Calculated properties

formula	symmetry	method	formation enthalpy [eV/atom]	experiment
Pt2Te3Se	#12	r2SCAN+rVV10	-0.41	-
Ag2Se	Pnma	DFT-r2SCAN	-0.12	Ag2Se (α, P212121): formation enthalpy = -38.7 kJ/mol (298 K, from 1045-1166 K vapour pressures, torsion Knudsen)
C14H6Br2S4	#14	r2SCAN+rVV10	0.14	-
Sc3NiIr2Al3 intermetallic	#189	DFT-r2SCAN	-0.89	-